Computed values

- CdCu2SiSe4 (I-42m): DFT (LDA) calculated smallest direct gap 0.385 eV